With HISS, we obtain for the Pd_Co defect (8-fold site) in Ru3Co3Ni2Al4 in P2/m (11.1% Pd) a DOS near E_F (about ±0.4 eV) of 0.249 states/eV per atom, a degree of spin polarisation around E_F of -10.56 %, a net spin magnetisation per cell of 19.97 Bohr magnetons and a largest single-site spin moment (m_max) of 1.725 Bohr magnetons. With vdW-DF-cx, we obtain for Ti2CoNi2Si10 in R-3m a DOS near E_F (about ±0.4 eV) of 0.310 states/eV per atom. Calculations on the Cl_Te defect (next to 3 Pd) in HfPdTe4 in P-3m1 (1 in 16) with HSE06 hybrid DFT yield a DOS near E_F (about ±0.4 eV) of 0.257 states/eV per atom. Calculations on a neutral Al vacancy (site 5 of 7) in CoAl3 in P-1 (32-atom cell) with DFT-LDA yield a DOS near E_F (about ±0.4 eV) of 0.380 states/eV per atom.